{"compound": "ZrTi2AgN", "space_group": "P4/mmm, No. 123", "system": "+2% strain along [110], no Poisson relaxation", "method": "LDA", "density of states within about 0.2 eV of the Fermi level [states/eV per atom]": 0.914, "energy relative to the unstrained cell [meV/atom]": 5.553, "uniaxial stress, positive in tension [GPa]": 5.859}
{"compound": "Sc3PdNi2", "space_group": "P4/mmm, No. 123", "method": "HSE06", "volume [Å³ per atom]": 16}
{"compound": "AuIn", "space_group": "Pnma, No. 62", "method": "rMS-RPBEl", "density of states within about 0.2 eV of the Fermi level [states/eV per atom]": 0.290}
{"compound": "YLu3Co4C4", "space_group": "I-42m, No. 121", "method": "HSE06", "remark": "doubtful", "formation energy [eV per atom]": -0.4}
{"compound": "BaSiS3", "space_group": "C2/m, No. 12", "method": "HSE06", "formation energy [eV per atom]": -1.5}
{"compound": "Mo2RuNi", "space_group": "I4/mmm", "method": "optPBE-vdW", "density of states within about 0.2 eV of the Fermi level [states/eV per atom]": 0.579, "mean Fermi velocity [10⁵ m/s]": 5.916}
{"compound": "RbAgCaH4", "space_group": "I4mm", "method": "G0W0+BSE", "binding energy of the lowest direct exciton [eV]": 0.808, "energy of the lowest bright exciton [eV]": 3.136, "refractive index at 589 nm with excitons": 2.203}
{"compound": "B3 AlP", "method": "HSE06+BSE", "refractive index at 589 nm with excitons": 3.142, "observed": "refractive index = 3 (zincblende, 298 K)"}
{"compound": "Nd2Ni2Ga", "space_group": "Immm, No. 71", "method": "PBEsol", "volume [Å³ per atom]": 18}
{"compound": "YNi3Cu2", "space_group": "P6/mmm, No. 191", "system": "under biaxial strain of +1.5% in the (0001) plane, other dimensions fixed", "method": "HSE06", "remark": "without LO-TO splitting", "highest zone-center phonon frequency [cm⁻¹]": 290}
{"compound": "YZrAu2Ge2", "space_group": "P3m1, No. 156", "method": "HSE06", "remark": "doubtful: it includes the strain energy of another functional's geometry", "formation energy [eV per atom]": -0.7}
{"compound": "ReInAl2", "space_group": "I4/mmm, No. 139", "method": "PBEsol", "density of states within about 0.2 eV of the Fermi level [states/eV per atom]": 0.467, "mean Fermi velocity [10⁵ m/s]": 3.725, "shear modulus (Hill average) [GPa]": 58.11, "Young's modulus (Hill average) [GPa]": 154.2, "elastic constant C11 [GPa]": 201.5, "elastic constant C12 [GPa]": 159.6}
{"compound": "ordered GeS0.8Se0.2", "space_group": "R-3m, No. 166", "method": "HISS+SOC", "calculated smallest direct gap [eV]": 0.307}
{"compound": "MgO", "space_group": "P42/mnm, No. 136", "system": "uniaxial [110] strain of -1%", "method": "r2SCAN", "calculated band gap [eV]": 4.2, "observed": "unstrained MgO (magnesia, Fm-3m): band gap = 7.8 eV"}
{"compound": "ordered Sr2Si0.5Ge0.5O4", "space_group": "F222, No. 22", "system": "+0.75% [100]/[001] shear strain", "method": "B3LYP", "remark": "without LO-TO splitting", "highest zone-center phonon frequency [cm⁻¹]": 869}
{"compound": "Na2AgSn", "space_group": "F-43m", "method": "PET-OMAD-S (machine-learned potential)", "volume [Å³ per atom]": 22}
{"compound": "MgZn7O8", "space_group": "P3m1", "system": "+3% biaxial strain in the (0001) plane, other dimensions held", "method": "r2SCAN", "static dielectric constant": 10}
{"compound": "MgSiO3", "space_group": "R32, No. 155", "method": "r2SCAN", "elastic Debye temperature [K]": 970.3, "observed": "MgSiO3 (enstatite, Pbca): Debye temperature = 731 K (298 K, from elastic constants, from room-temperature elastic moduli)"}
{"compound": "Sr2CuI6", "space_group": "C2/m, No. 12", "method": "PBEsol+DMFT", "largest lasting moment of a d shell in the paramagnet [μB]": 0.010, "largest instantaneous moment of a d shell [μB]": 0.128, "mass enhancement of the quasiparticles": 1.000}
{"compound": "Fe6Co3Ni", "space_group": "Amm2, No. 38", "method": "r2SCAN", "net magnetic moment [μB per atom]": 2.3}
{"compound": "AgAu3Al4", "space_group": "I4mm, No. 107", "method": "optB88-vdW", "remark": "doubtful: it includes the strain energy of another functional's geometry", "formation energy [eV per atom]": -0.3}
{"compound": "CaBiSbTiO6", "space_group": "R3, No. 146", "method": "r2SCAN+D3(BJ)-ATM", "static dielectric constant": 24}
{"compound": "Ca2YS3", "space_group": "P-3m1, No. 164", "system": "uniaxial [0001] strain of -1.5%", "method": "HSE06", "remark": "without LO-TO splitting", "highest zone-center phonon frequency [cm⁻¹]": 312}
{"compound": "KInC2O6", "space_group": "R-3, No. 148", "system": "under biaxial strain of +1.6% in the (0001) plane, other dimensions fixed", "method": "r2SCAN", "mean distance to the nearest neighbour [Å]": 1.524, "shortest distance from K to its first shell of neighbours [Å]": 2.771, "longest distance from K to its first shell of neighbours [Å]": 2.771}